DFT results

| Formula | Case | Theory | Remark | Mean doping-induced bond-vector change in cation layer 1 from the dopant-side face [Å] | Mean doping-induced bond-vector change in cation layer 2 from the dopant-side face [Å] | Mean doping-induced bond-vector change in cation layer 3 from the dopant-side face [Å] | Mean doping-induced bond-vector change in cation layer 4 from the dopant-side face [Å] | Mean doping-induced bond-vector change in cation layer 5 from the dopant-side face [Å] | Mean doping-induced bond-vector change in cation layer 6 from the dopant-side face [Å] |
|---|---|---|---|---|---|---|---|---|---|
| substrate-free HfO<sub>2</sub> film 6 cation layers thick, cut parallel to the (111) plane of the monoclinic P21/c crystal | bare, doped with 2 La for Hf and 1 O vacancy per 49 Å² cell, dopants in the outermost cation layer | r2SCAN+rVV10 | not checked against measurements | 0.54 | 0.23 | 0.05 | 0.02 | 0.01 | 0.01 |